First-principles data

Calculations on F-substituted a-InGaZnO₄ (initially bare, 3.4 O nm⁻² replaced, 2 F for each) (periodic surface cell, 1.16 nm² in area) with r2SCAN+rVV10 (remark: a rebuilt layer, which a real surface needn't reach; from a provisional projection; one patch of a glass that a learned potential made) yield a ⟨ICOHP⟩ of intact In–O back bonds, before modification, surface In sites taking up 1 added F of -4.23 eV and a mean ICOHP of the intact In–O back bonds after modification, for surface In bonded to 1 added F of -4.33 eV.
Calculations on restructured clean m-HfO₂(001) after substituting 2 Cl for each of 5.7 O atoms per nm² (periodic surface cell, 1.05 nm² in area) with r2SCAN+rVV10 (remark: a rebuilt layer, which a real surface needn't reach; from a provisional projection) yield a ⟨ICOHP⟩ of intact Hf–O back bonds, before modification, surface Hf sites taking up 2 added Cl of -4.77 eV and a mean ICOHP of the intact Hf–O back bonds after modification, for surface Hf bonded to 2 added Cl of -5.30 eV.